Calculations on Zn2AuInO4 in P-6m2 with the RPA on a reaction (on r2SCAN's orbitals, with some energies from r2SCAN) (remark: with the correction of another form of a product) yield a RPA reaction energy for release of solid Zn of 3.26 eV per Zn atom.